{"formula": "SrCo2PtO6", "sg": "P312, no. 149", "xc": "r2SCAN+U", "energy of formation [eV per atom]": -1.53}
{"formula": "Ag6V2F9", "sg": "C2/c", "xc": "r2SCAN+U", "energy of formation [eV per atom]": -1.92}
{"formula": "YCoAl", "sg": "Cmcm, no. 63", "xc": "GGA-PBE", "energy of formation [eV per atom]": -0.38}
{"formula": "AgUF6", "sg": "P42/m", "xc": "r2SCAN+U", "energy of formation [eV per atom]": -3.13}
{"formula": "InAlP2", "sg": "Pna21, no. 33", "xc": "r2SCANh", "energy of formation [eV per atom]": -0.58}
{"formula": "CeMo2O7", "sg": "P21/m, no. 11", "xc": "r2SCAN+U", "energy of formation [eV per atom]": -2.46}
{"formula": "LaScS3", "sg": "Pnma, no. 62", "xc": "r2SCAN+rVV10", "energy of formation [eV per atom]": -2.42}
{"formula": "Mn3F8", "sg": "P2, no. 3", "xc": "r2SCAN+U+rVV10", "energy of formation [eV per atom]": -2.79}
{"formula": "LuNi2 Laves phase", "sg": "Fd-3m, no. 227", "xc": "GGA-PBE", "energy of formation [eV per atom]": -0.49}
{"formula": "LiGaSi2O6", "sg": "Cc, no. 9", "xc": "r²SCAN", "energy of formation [eV per atom]": -2.61}
{"formula": "FePdTeO6", "sg": "P312", "xc": "r2SCAN+U", "energy of formation [eV per atom]": -1.08}
{"formula": "Na2Te", "sg": "P63/mmc", "xc": "r²SCAN", "energy of formation [eV per atom]": -1.06, "measured": "Na2Te (cubic, Fm-3m): formation enthalpy -353 kJ/mol (298 K)"}